Ni3CoB4 (space group No. 6) was studied in DFT-PBEsol, where its ΔH_f equals -0.34 eV per atom. Within DFT (LDA), CdSe5 (space group No. 31) (remark: doubtful: it includes the strain energy of another functional's geometry) is found to have a ΔH_f of 0.07 eV per atom. YScInN3 (space group No. 156) was studied in PET-OMAD-S+D3(BJ) (machine-learned potential), where its ΔH_f equals -1.37 eV per atom. V2CrN3 (space group Immm) was studied in DFT (LDA) (remark: doubtful: it includes the strain energy of another functional's geometry), where its ΔH_f equals -1.40 eV per atom. ordered GaP0.25As0.75 (space group No. 25) was studied in PET-MAD-S 1.6 (machine-learned potential), where its ΔH_f equals -0.46 eV per atom. W3ReS8 (space group P-6m2) was studied in vdW-DF-cx, where its ΔH_f equals -0.88 eV per atom. Within RPBE, TaMoSeTe3 (space group No. 164) (remark: doubtful: it includes the strain energy of another functional's geometry) is found to have a ΔH_f of -0.26 eV per atom. ordered Hf0.25Zr0.75S2 (space group No. 121) was studied in DFT-PBEsol, where its ΔH_f equals -1.42 eV per atom.